MACE-MPA-0 (machine-learned potential) gives cubic caesium lead chloride an E_f of -1.6 eV per atom.